At the PET-MAD-S 1.6 (machine-learned potential) level, Al4SbTe3 (space group I4/mmm) shows a ΔHf of -0.2 eV atom⁻¹. According to rev-vdW-DF2, a two-dimensional crystal of CaPS3 (space group C2/m) (number of layers: 1) has a conduction band minimum below the vacuum level of 4.4 eV. According to r2SCAN+SOC, Ru5Ir(10-10) (space group P-62m) (16.2 Å slab) has a workfunction of 4.4 eV. According to hybrid DFT (HSE06), a neutral Ti vacancy (next to 8 Ti and 4 Zn) in Ti4Zn (space group I4/mmm) (25-atom cell, Ti-rich) (remark: doubtful: it includes the strain energy of another functional's geometry) has a defect formation enthalpy ΔHf of 2.0 eV. According to OFR2, Mo5Cr4 (space group I4/mmm) has a DOS near EF (about ±0.4 eV) of 0.761 states/eV per atom. According to DFT-PBEsol, Mg2ZnAl3Sb3Te3 (space group Cm) has a ΔHf of -0.4 eV atom⁻¹. According to DFT (r2SCAN), In5Sn3 (space group P4/mmm) has a DOS near EF (about ±0.4 eV) of 0.446 states/eV per atom. According to optB88-vdW, a sheet of TaWS2Se2 (space group Cm) (1 layer) has a DOS near EF (about ±0.2 eV) of 0.488 states/eV per atom. Experimentally, bulk Ta2AlC (211 MAX phase, P63/mmc) has a band gap of 0 eV (a metal, no gap). According to hybrid DFT (HSE06), 211 MAX phase Ta2AlC(10-10) (5.3 Å slab) has a theoretical E_gap of 0.0 eV. At the rVV10 level, a two-dimensional crystal of Mo2S2SeTe (space group Pm) (number of layers: 1) shows an average electron effective mass of 0.60 m0. According to DFT (r2SCAN), Mg2SnGeN4 (space group Pc) has an average electron effective mass of 0.22 m0. According to hybrid DFT (HSE06), V2Se3(010) (space group P-1) (13.2 Å slab) (remark: not the ground state; doubtful: this k-mesh is coarse for a metal) has a valence band maximum below the vacuum level of 5.5 eV.